{"compound": "Si0.5Ge0.5(100)-(2×1) with one H on each dimer atom, then O added at 3.3 per nm²", "system": "recoil ejection of O from the surface, O bonded to 2 Si atoms of the slab and 1.36 Å lower than the highest atom, initial velocity along the outward normal, 1.22 nm² supercell, T = 0 K", "method": "PBEsol on r2SCAN geometries", "remark": "not checked against measurements", "frozen-atom removal energy (to take neutral O far away with every atom frozen) [eV]": 8.87}
{"compound": "body-centered cubic tantalum", "system": "Vac_Ta-mediated Ge_Ta diffusion, path: the lowest for long-range travel", "method": "r2SCAN meta-GGA", "remark": "the same calculation in PBEsol missed its lab check", "migration volume (positive if pressure raises the barrier) [Å³]": 0.4, "slope of the migration barrier with tensile biaxial strain in the (110) plane (minimum over orientations) [meV/%]": -44, "slope of the migration barrier with tensile biaxial strain in the (110) plane (maximum over orientations) [meV/%]": 46, "slope of the migration barrier with tensile strain under uniaxial stress along [100] (minimum over orientations) [meV/%]": -5, "slope of the migration barrier with tensile strain under uniaxial stress along [100] (maximum over orientations) [meV/%]": 6}
{"compound": "amorphous multicomponent oxide with In, Ga and Zn cations in a mole ratio of 2:3:1", "system": "Ga atom (bonded to 4 O; 3.07 Å from the defect) at an O vacancy with one H 2.0 Å away (charge -1; as H on metal; the missing O was bonded to 1 In and 2 Ga; the metals nearest to the vacant site are In at 1.5 Å, Ga at 2.0 Å, Ga at 2.6 Å, Zn at 3.3 Å and Ga at 3.4 Å)", "method": "LAK on r2SCAN geometries", "remark": "such values missed their lab check; a learned potential made the glass; it may ionize in a larger cell; metals trap two of the electrons, and in HSE06 such forms are almost never as stable as charge +1", "quadrupole coupling C_Q of ⁷¹Ga [MHz]": -20.7}
{"compound": "substrate-free HfO2 film with a thickness of 6 cation layers, cut parallel to the (111) plane of the polar Pca21 crystal", "system": "P ∥ c, 1×2 supercell of area 90 Å², 2 OH⁻/H⁺ adsorbate pairs on the +/− polar faces, 2 Al on Hf sites plus 1 V_O, dopants in the first cation layer at the + face", "method": "r2SCAN+rVV10", "remark": "not checked against measurements; includes a lasting rearrangement of the host; sensitive to the arrangement of H", "change on doping in the vacuum-level step (polarization's positive face minus polarization's negative face) [eV]": 0.20}
{"compound": "Bi_Ru in a-Ru80P20", "system": "sample mean, one value per site", "method": "r2SCAN meta-GGA", "remark": "not checked against measurements; a learned potential made the glass; some hops end in hardly any well; only 2 sites gave a value; sites were chosen for an easy hop of the host's atom", "barrier to hop into a neighbouring Ru vacancy [eV]": 0.48}
{"compound": "non-polar orthorhombic (Pbcn) HfO2 with S on 6.25% of the anion sites", "system": "stress-free, Hf32O60S4 cell", "method": "DFT-LDA", "remark": "not checked against measurements", "shortest edge of the pseudocubic cell [Å]": 4.982, "middle edge of the pseudocubic cell [Å]": 5.187, "longest edge of the pseudocubic cell [Å]": 5.609}
{"compound": "4H-SiC", "space_group": "P63mc", "system": "Cl on C's site next to Ti on Si's site, 4H polytype, charge +2, spin 1/2, on the quasi-cubic site of C and the quasi-cubic site of Si, about Cs symmetry, nucleus: Si with 4 C at 1.85 to 1.94 Å, 2.67 Å from the atom with the most spin, mean of 2 alike", "method": "HSE06 hybrid DFT", "net spin on the atom (in its Voronoi cell) [electrons]": 0.018, "net s spin on the atom (in its PAW sphere) [electrons]": 0.002, "net p spin on the atom (in its PAW sphere) [electrons]": -0.002, "net d spin on the atom (in its PAW sphere) [electrons]": 0.009}
{"compound": "silicon (100) surface in the 2×1 reconstruction with one fluorine atom bonded to each dimer atom", "system": "I atom (in H2ISi; bonded to Si) of reacted SiH2I2 (split into FH2ISi (with F from the slab, with no bond to the surface) and I (on Si)), at a coverage of 0.85/nm²", "method": "r2SCAN on r2SCAN+rVV10 geometries", "remark": "other products may be lower", "Bader charge of I (ground state) [e]": -0.54, "Bader charge of I (with the core hole, counting its charge) [e]": 0.16, "adsorbate's gain of Bader electrons with the core hole (which overstates the charge transfer)": 0.14}
{"compound": "polar orthorhombic (Pca21) HfO2 with Sc on 6.25% of the cation sites and compensating vacancies on 1.56% of the O sites", "system": "(111) film at 0% biaxial strain, one quasi-random Hf30Sc2O63 cell, uniform polarization reversal with the polar and spacer layers swapping roles", "method": "HSE06 on r2SCAN+rVV10 geometries", "remark": "not checked against measurements", "switching barrier [meV per formula unit]": 66.5}
{"compound": "a-GaZnO (Ga:Zn = 1:1)", "system": "Ga atom (bonded to 4 O; 3.42 Å from the defect) at an O vacancy holding two H (charge 0; as two H on metals; the missing O was bonded to 2 Ga and 1 Zn; nearest metals Ga at 1.8 Å, Ga at 2.1 Å, Zn at 2.1 Å, Ga at 3.5 Å and Zn at 3.7 Å)", "method": "LAK on r2SCAN geometries", "remark": "such values missed their lab check; a learned potential made the glass", "quadrupole coupling C_Q of ⁷¹Ga [MHz]": 15.2}
{"compound": "(La, W) co-doped TiO2 in the α-PbO2 structure (2 La and 1 W on Ti sites per 16 f.u.)", "system": "lowest-energy config. found, stress σ = 0", "method": "DFT-LDA", "remark": "the same calculation in r2SCAN+rVV10 missed its lab check; the rutile cell is partly reconstructed; the rutile cell can't hold a distortion that may lower it; the α-PbO2-type cell is partly reconstructed; these methods wrongly put other TiO2 phases below rutile; the α-PbO2-type cell's phonons weren't tested", "energy relative to the rutile phase [meV per formula unit]": -115.3}
{"compound": "gas-phase formation of PtH(CH2CHCH2) and CH2CHCH2SiH2SiH3 from Pt(CH2CHCH2)2 and Si2H6 via ligand exchange", "method": "ωB97X-D3(BJ)", "transition-state entropy at 298 K and 1 bar (relative to the separated reactants, singlet path, step 2 of 2) [J/(mol K)]": -153.5, "zero-point contribution to the transition-state enthalpy (relative to the separated reactants, singlet path, step 2 of 2) [kJ/mol]": 4.3}
{"compound": "In2O3 (amorphous)", "system": "O atom (bonded to 4 In at 2.13 to 2.23 Å), non-defective cell, melt-quench realization 6", "method": "r2SCAN meta-GGA", "remark": "such values missed their lab check; a learned potential made the glass", "quadrupole coupling C_Q of ¹⁷O [MHz]": -1.98, "field-gradient asymmetry η": 0.59}
{"compound": "gaseous GaMe2(OtBu)", "system": "name: (tert-butoxo)dimethylgallium", "method": "binary-encounter-Bethe (BEB) theory on G0W0 levels//ωB97X-D3(BJ)", "remark": "this method missed its lab check", "peak total electron-impact ionization cross section [Å²]": 23.1}
{"compound": "amorphous In-Ga-Zn oxide (In:Ga:Zn = 2:1:3)", "system": "O atom (neighbours Ga at 1.89 Å (which has 4 O), Zn at 1.96 Å (4 O), Zn at 2.07 Å (4 O), In at 2.38 Å (3 O); 3.18 Å from the defect) at an O vacancy (charge 0; the missing O was bonded to 2 In and 2 Zn; nearest metals In at 1.6 Å, Zn at 1.8 Å, In at 2.3 Å, Zn at 2.5 Å and Zn at 3.4 Å)", "method": "r2SCAN with a full core hole", "remark": "such values missed their lab check; a learned potential made the glass", "shift of the onset of the O K-edge absorption (relative to the same atom without the defect) [eV]": -0.19, "shift of the centroid of the O K-edge absorption (relative to the same atom without the defect) [eV]": 0.00}
{"compound": "amorphous multicomponent oxide with In, Ga and Zn cations in a mole ratio of 3:2:1", "system": "H atom (neighbours In at 1.79 Å (which has 5 O), Ga at 1.91 Å (4 O); nearest O at 2.29 and 2.39 Å) at interstitial H (charge -1; as H on metal; nearest metals In at 1.8 Å, Ga at 1.9 Å, Ga at 2.3 Å, In at 2.6 Å and Ga at 3.7 Å)", "method": "LAK on r2SCAN geometries", "remark": "such values missed their lab check, which had only other elements; a learned potential made the glass; usually not the lowest form at this charge; includes a lasting rearrangement of the glass", "quadrupole coupling C_Q of ²H [MHz]": 0.046, "field-gradient asymmetry η": 0.48}